Simulation summary

formula	space group	functional	modulus of rigidity [GPa]	elastic modulus [GPa]	Poisson's ratio ν	D_calc [g/cm3]	bulk modulus (K) [GPa]	universal anisotropic index
Rh2CrGa	Fm-3m	r2SCAN meta-GGA	46.7	130	0.39	9.98	207	23